alpha-GeSe (space group Pnma), As on Se's site by DD-RSH-CAM (remark: may be too deep; this method missed its lab check) → (-1/0) CTL above the VBM 0.22 eV
wurtzite BeO, Pb atom occupying a Be lattice site (Pb(Be)) by r2SCAN with HSE06 band edges (remark: spin-orbit coupling matters here, and is left out; the host's gap may be too narrow) → (0/+1) CTL above the VBM 3.77 eV, (0/+1) CTL below the CBM 5.79 eV, (-1/0) CTL above the VBM 8.07 eV, (-1/0) CTL below the CBM 1.49 eV, (-2/-1) CTL above the VBM 8.38 eV, (-2/-1) CTL below the CBM 1.18 eV
wurtzite AlN (space group P6_3mc, no. 186), Hf atom occupying an Al lattice site next to a S atom occupying a N lattice site (Hf(Al)–S(N)), most stable geometry for each charge state by DFT (r2SCAN) (remark: not checked against measurements) → (0/+1) CTL above the VBM 4.05 eV, pressure derivative of the (+1/0) level position above the valence-band maximum 3 meV/GPa, pressure coefficient of EC − ε(+1/0) 39 meV/GPa
rhombohedral FOY (space group R-3m, no. 166), N atom occupying an O lattice site (N(O)) by r2SCAN with HSE06 band edges (remark: a charge may not be stable; an unsure finite-size correction; the carriers may be the host's own; the host's gap may be too narrow; this method missed its lab check) → (+4/+5) CTL above the VBM 0.17 eV, (+4/+5) CTL below the CBM 6.47 eV